Computed values

Calculations on TiGe2N4 (R-3) with r²SCAN yield a D_calc of 4.57 g/cm³, an energy above the convex hull of competing phases of 89 meV per atom and a cohesive energy of 5.10 eV per atom.
Calculations on BeGe2P2 (P-4m2) with r²SCAN+rVV10 yield a D_calc of 3.91 g/cm³ and a cohesive energy of 4.06 eV per atom.
With r²SCAN, we obtain for Zn3Ge3N4 (P-3m1) a D_calc of 5.45 g/cm³, an energy above the convex hull of competing phases of 346 meV per atom, a cohesive energy of 3.44 eV per atom and a DOS at EF of 0.09 per eV per atom.
With r²SCAN, we obtain for Sc3Ge (I-4) a D_calc of 3.92 g/cm³, an energy above the convex hull of competing phases of 58 meV per atom, a cohesive energy of 4.55 eV per atom and a DOS at EF of 0.75 per eV per atom.
With r²SCAN, we obtain for TiMo6Se2S6 (R-3) a D_calc of 5.93 g/cm³, an energy above the convex hull of competing phases of 92 meV per atom, a cohesive energy of 4.86 eV per atom and a DOS at EF of 0.27 per eV per atom.
With r²SCAN, we obtain for TlYNbO2 (P-3m1) a D_calc of 7.28 g/cm³, an energy above the convex hull of competing phases of 327 meV per atom, a cohesive energy of 5.72 eV per atom and a DOS at EF of 0.38 per eV per atom.
Calculations on SmPtGeBr7 (C2/m) with r²SCAN+rVV10 yield a D_calc of 5.39 g/cm³ and an energy above the convex hull of competing phases of 38 meV per atom.
With r²SCAN, we obtain for Ba2Sr3(BO3)3Cl (Pnma) a D_calc of 4.44 g/cm³, an energy above the convex hull of competing phases of 53 meV per atom and a cohesive energy of 6.07 eV per atom.
Calculations on ZrWO5 (C2/m) with r²SCAN+rVV10 yield a D_calc of 5.92 g/cm³, an energy above the convex hull of competing phases of 83 meV per atom and a cohesive energy of 6.97 eV per atom.
Calculations on Ti2RuSi (Fm-3m) with r²SCAN yield a D_calc of 6.41 g/cm³, a cohesive energy of 5.57 eV per atom and a DOS at EF of 1.211 per eV per atom.
With r²SCAN, we obtain for NaZnAs (P4/nmm) a D_calc of 4.48 g/cm³, an energy above the convex hull of competing phases of -94 meV per atom and a cohesive energy of 2.35 eV per atom.
With r²SCAN, we obtain for LaY2Fe4Rh2GeSi5 (Cmcm) a D_calc of 6.40 g/cm³, a cohesive energy of 5.33 eV per atom and a DOS at EF of 0.396 per eV per atom.
Calculations on beta-indium sulphide with r²SCAN yield a D_calc of 4.50 g/cm³ and a cohesive energy of 3.50 eV per atom. Measurements on it find a density of 4.63 g/cm³ and a cohesive energy of 3.45 eV per atom (heats of formation).
With r²SCAN+U, we obtain for NaCa2Ni2O6 (C2/c) a D_calc of 4.33 g/cm³ and an energy above the convex hull of competing phases of 57 meV per atom.
Calculations on AuMoN (P4/nmm) with r²SCAN yield a D_calc of 12.22 g/cm³, an energy above the convex hull of competing phases of 296 meV per atom, a cohesive energy of 4.68 eV per atom and a DOS at EF of 0.46 per eV per atom.
With r²SCAN+rVV10, we obtain for Ba5Bi3 (P63/mcm) a D_calc of 6.18 g/cm³, an energy above the convex hull of competing phases of -42 meV per atom and a cohesive energy of 3.50 eV per atom. When Ba5Bi3 (P63/mcm) is measured, the density is 6.31 g/cm³ (Mn5Si3 type, X-ray diffraction).
Calculations on MgPdInSb3 (P4/nmm) with r²SCAN+rVV10 yield a D_calc of 7.08 g/cm³, an energy above the convex hull of competing phases of 201 meV per atom, a cohesive energy of 3.08 eV per atom and a DOS at EF of 0.32 per eV per atom.
With r²SCAN, we obtain for SrCrSnAs2 (Pbcm) a D_calc of 5.69 g/cm³, an energy above the convex hull of competing phases of 179 meV per atom, a cohesive energy of 3.37 eV per atom and a DOS at EF of 0.39 per eV per atom.
With r²SCAN, we obtain for BaLaYHfO6 (P21) a D_calc of 7.11 g/cm³, an energy above the convex hull of competing phases of 22 meV per atom and a cohesive energy of 7.04 eV per atom.
Calculations on BeSiAsP (Cc) with r²SCAN yield a D_calc of 3.34 g/cm³, an energy above the convex hull of competing phases of 4 meV per atom and a cohesive energy of 4.05 eV per atom.
With r²SCAN+U, we obtain for CrMoO3 (R-3) a D_calc of 6.02 g/cm³ and an energy above the convex hull of competing phases of 2 meV per atom.
With r²SCAN, we obtain for LaYCrO6 (P1) a D_calc of 4.96 g/cm³, an energy above the convex hull of competing phases of 22 meV per atom and a cohesive energy of 6.18 eV per atom.
Calculations on WSb2F (C2/m) with r²SCAN+rVV10 yield a D_calc of 8.24 g/cm³, an energy above the convex hull of competing phases of 91 meV per atom, a cohesive energy of 4.47 eV per atom and a DOS at EF of 0.42 per eV per atom.
With r²SCAN, we obtain for Cu2Ga5O2N (C2/m) a D_calc of 6.87 g/cm³, an energy above the convex hull of competing phases of 136 meV per atom, a cohesive energy of 3.99 eV per atom and a DOS at EF of 0.13 per eV per atom.